Calculated properties

Q: What does AM05 give for In4Cu (I4/mmm, No. 139) (+2% [001] uniaxial strain)?
A: The average DOS within approximately ±0.2 eV of the Fermi level is 0.409 states/eV per atom.

Q: What does GGA-PBEsol give for HfSn (Pm-3m)?
A: The average DOS within approximately ±0.2 eV of the Fermi level is 1.298 states/eV per atom, the Fermi-surface average of vF is 3.703 10⁵ m/s and the energy difference ΔE with respect to the P213 phase is 201.2 meV atom⁻¹.

Q: What does GGA-PBEsol give for Cd2SnSeTe2 (P-3m1, No. 164) (fixed SnGe2SeTe2 cell)?
A: The average DOS within approximately ±0.2 eV of the Fermi level is 0.174 states/eV per atom.

Task: estimate the GGA-PBEsol result for GaPbPd5 (R3m, No. 160).
Answer: average DOS within approximately ±0.2 eV of the Fermi level 0.514 states/eV per atom